Compound  Symmetry  System  Functional  Computed band gap E_g [eV]  lab value
yttrium lutetium aluminum oxide (YLuAl2O6)  P-3m1, #164  uniaxial ε_[1-100] = +2%, ε_⊥ = 0  DD-r2SCANH  6.4  -
calcium iridium aluminum silicide (CaIrAl4Si2)  P4/mmm, #123  [100], [001] shear strain component = +3.6%  r²SCAN  0.0  -
Mg2As2O7  C2/m  on the lattice of Mg2Ta2O7  WC  2.5  -
Co-Au-Pd compound CoAu2Pd  P4/mmm, #123  -  r²SCAN  0.0  -
cubic potassium metaniobate  -  uniaxial ε_[001] = +1%, ε_⊥ = 0  HSE  2.8  -
trinickel silicide  Fm-3m, #225  in the unit cell of Mn3Si  AM05+SOC  0.0  unstrained Ni3Si (Pm-3m): band gap 0 eV (metallic, no gap)
CuAl2AsSe2  I-4m2, #119  in the unit cell of CuAl2PSe2  WC  0.9  -
AuBiTe  C2/c  +0.8% biaxial strain in the (001) plane  rev-vdW-DF2  0.2  -
In2Al5Sb6As  R3m, #160  biaxial ε_∥ = -1.5%, (0001) plane  PBEsol0  1.3  -
scandium silver silicide (ScAgSi2)  P4/nmm, #129  -  HSE  0.0  -
CH4N2O  Pnma, #62  -  rVV10  4.9  -
zirconium ruthenium sulfide (Zr6RuS)  P-1, #2  -  r²SCAN  0.0  -
Ta2Pt2S6TeSe  Cm, #8  -  vdW-DF  0.0  -
PbGeTe6  P4/mmm  +2.4% biaxial strain in the (110) plane  HSE  0.0  -
In2Al5As4P3  R3m, #160  -  PBE0-1/3  2.6  -
Pt-Cu-Al compound PtCu3Al3  R3m, #160  -  r²SCAN  0.0  -